Computed values

Task: estimate the r2SCAN+SOC result for a tetragonal Ir$_3$PtAl$_4$(110) slab [#123] (10.3 Å thick layer).
Answer: density of states within about 0.2 eV of the Fermi level 0.400 states/eV per atom

Q: What does r2SCAN meta-GGA give for a cubic MgScRhZn(110) slab [#216] (11.3 Å thick layer)?
A: The density of states within about 0.2 eV of the Fermi level is 0.664 states/eV per atom.

Task: estimate the DFT (PBEsol) result for a (001) slab of TaPd$_2$ (~12 Å thick, outermost Pd replaced by Ni).
Answer: density of states within about 0.2 eV of the Fermi level 0.780 states/eV per atom

Q: What does HSE06 hybrid DFT give for the (11-20) surface of AuSnAs [P3m1] (7.8 Å film)?
A: The density of states within about 0.2 eV of the Fermi level is 0.338 states/eV per atom.

Q: What does DFT-LDA give for an orthorhombic tungsten diarsenide(010) slab [#36] (11.7 Å thick layer)?
A: The density of states within about 0.2 eV of the Fermi level is 0.453 states/eV per atom.

Q: What does HSE06 hybrid DFT give for the (110) surface of CaYPt2 [Fm-3m] (4.9 Å film) (remark: doubtful)?
A: The density of states within about 0.2 eV of the Fermi level is 0.512 states/eV per atom.

Task: estimate the r2SCAN meta-GGA result for a tetragonal Fe$_5$Co$_3$(100) slab [#139] (7.9 Å thick layer).
Answer: density of states within about 0.2 eV of the Fermi level 0.471 states/eV per atom, spin polarisation near the Fermi level -49.04 % and largest spin moment on one atom 3.077 μB

Q: What does DFT-LDA give for orthorhombic Nb$_5$Al [#65]?
A: The density of states within about 0.2 eV of the Fermi level is 0.904 states/eV per atom.

Task: estimate the HSE06 hybrid DFT result for cubic MoAl [#227].
Answer: density of states within about 0.2 eV of the Fermi level 0.188 states/eV per atom

Task: estimate the vdW-DF-cx result for a cubic ScNiSn(110) slab [#216] (8.6 Å thick layer).
Answer: density of states within about 0.2 eV of the Fermi level 0.734 states/eV per atom

Q: What does DFT-LDA give for tetragonal TaNbMo$_2$ [#123]?
A: The density of states within about 0.2 eV of the Fermi level is 0.602 states/eV per atom and the mean Fermi velocity is 7.349 10⁵ m/s.

Q: What does DFT (PBEsol) give for a (100) slab of W$_2$RuNi (film thickness ca. 8 Å, Miller indices {110} in the underlying tetragonal lattice, Rh substitution at the outermost Ni positions)?
A: The density of states within about 0.2 eV of the Fermi level is 0.991 states/eV per atom.

Q: What does DFT (PBEsol) give for an orthorhombic SrPd$_2$Sb(100) slab [#62] (11.6 Å thick layer)?
A: The density of states within about 0.2 eV of the Fermi level is 0.548 states/eV per atom.

Task: estimate the r2SCAN+SOC result for the (101) surface of Ca3Ag2Zn [P4/mmm] (10.3 Å film).
Answer: density of states within about 0.2 eV of the Fermi level 0.665 states/eV per atom

Q: What does r2SCAN meta-GGA give for Pt4Cu3 [I4/mmm]?
A: The density of states within about 0.2 eV of the Fermi level is 0.967 states/eV per atom.

Q: What does r2SCAN meta-GGA give for rhombohedral Rh$_2$Cu$_2$Zn$_3$ [#166]?
A: The density of states within about 0.2 eV of the Fermi level is 0.416 states/eV per atom.

Q: What does r2SCAN+SOC give for a tetragonal SrRhSn(100) slab [#129] (13.4 Å thick layer)?
A: The density of states within about 0.2 eV of the Fermi level is 0.599 states/eV per atom.

Task: estimate the vdW-DF-cx result for the (100) surface of Ir4Ni [I4/m] (8.9 Å film).
Answer: density of states within about 0.2 eV of the Fermi level 1.321 states/eV per atom

Task: estimate the DFT (PBEsol) result for a hexagonal La$_3$Pt$_2$NiSn$_3$(10-10) slab [#189] (19.7 Å thick layer).
Answer: density of states within about 0.2 eV of the Fermi level 0.436 states/eV per atom

Task: estimate the r2SCAN meta-GGA result for Ba2PtGa [R3m].
Answer: density of states within about 0.2 eV of the Fermi level 1.031 states/eV per atom

Q: What does r2SCAN meta-GGA give for a (100) film of SrAu4ZnIn (about 7 Å thick)?
A: The density of states within about 0.2 eV of the Fermi level is 0.297 states/eV per atom.

Task: estimate the DFT-LDA result for tetragonal Ti$_2$SiAsTe$_2$ [#115].
Answer: density of states within about 0.2 eV of the Fermi level 0.383 states/eV per atom, shear modulus (Hill average) 38.27 GPa, Young's modulus (Hill average) 94.07 GPa, elastic constant C11 184.8 GPa, elastic constant C12 56.86 GPa and elastic constant C13 27.93 GPa

Task: estimate the DFT (PBEsol) result for a trigonal V$_3$Mo$_2$Cr$_4$(10-10) slab [#164] (14.4 Å thick layer).
Answer: density of states within about 0.2 eV of the Fermi level 0.815 states/eV per atom

Q: What does r2SCAN+rVV10 give for a (110) slab of lanthanum aluminum germanide (~8 Å thick, outermost Al replaced by In)?
A: The density of states within about 0.2 eV of the Fermi level is 0.478 states/eV per atom.

Task: estimate the DFT (PBEsol) result for the (100) surface of SrMg2Sn2 [P4/nmm] (9.5 Å film).
Answer: density of states within about 0.2 eV of the Fermi level 0.293 states/eV per atom

Q: What does HSE03 give for a monoclinic La$_5$Ag$_4$(010) slab [#12] (6.0 Å thick layer)?
A: The density of states within about 0.2 eV of the Fermi level is 0.988 states/eV per atom.

Q: What does HSE06+D3(BJ) give for an isolated sheet of monoclinic TaWS$_3$Se [#8] (2 ML)?
A: The density of states within about 0.2 eV of the Fermi level is 0.314 states/eV per atom.

Task: estimate the optB86b-vdW result for a trigonal ScHf$_2$N$_3$(10-10) slab [#164] (13.7 Å thick layer).
Answer: density of states within about 0.2 eV of the Fermi level 0.310 states/eV per atom

Q: What does HSE06 hybrid DFT give for SrAg4 [I4/mmm]?
A: The density of states within about 0.2 eV of the Fermi level is 0.308 states/eV per atom.

Task: estimate the DFT (PBEsol) result for rhombohedral V$_2$CGe [#160].
Answer: density of states within about 0.2 eV of the Fermi level 0.658 states/eV per atom, mean Fermi velocity 3.182 10⁵ m/s, shear modulus (Hill average) 116.9 GPa, Young's modulus (Hill average) 294.1 GPa, elastic constant C11 332.0 GPa and elastic constant C12 123.4 GPa

Task: estimate the DFT (PBEsol) result for an orthorhombic MgNiSn$_2$(100) slab [#65] (9.2 Å thick layer) (remark: doubtful).
Answer: density of states within about 0.2 eV of the Fermi level 0.579 states/eV per atom

Q: What does r2SCAN meta-GGA give for tetragonal Fe$_2$Pt$_5$Ni$_3$ [#123]?
A: The density of states within about 0.2 eV of the Fermi level is 0.929 states/eV per atom, the spin polarisation near the Fermi level is -65.96 % and the largest spin moment on one atom is 3.311 μB.